First-principles data

1. amorphous InGaZnO4, O atom (bonded to 2 In, 1 Ga and 1 Zn; 3.35 Å from the defect) at an O vacancy (charge 0; the missing O was bonded to 3 In and 1 Ga; nearest metals In at 1.5 Å, In at 2.1 Å, Ga at 2.5 Å, In at 2.8 Å and Ga at 3.5 Å): HSE06 on r²SCAN geometries (remark: such values missed their lab check; a learned potential made the glass) C_Q(¹⁷O) -2.19 MHz